Computed values

compound & space group & theory & bulk modulus [GPa] \\
\hline
hexagonal Al3 Cu1 Sc3 Si2 & P-62m & PBEsol & 107 \\